First-principles data

CN₂TiZr₂ in #156, hafnium substitutional on zirconium (next to 3 C and 3 N), 1 out of 8 / PBEsol / ΔE_sub: -0.1 eV
Mg₃Pd₄Zr in #123, neutral magnesium-site vacancy (8-fold site), 32-site supercell, all Δμ = 0 relative to the elemental phases / mBEEF (remark: doubtful: it includes the strain energy of another functional's geometry) / defect formation energy: 2.5 eV
Al₂As₆BGa₃ in #5, silicon substitutional on boron, 25% Si-doped / HSE06 / calculated largest energy gap near the Fermi level: 1.634 eV / calculated E_LUMO − E_HOMO: 0.000 eV
hafnium germanate (HfGeO₄) in #125, (100) face, 12.7-Å-thick slab / PBEsol / electron affinity χ: 4.0 eV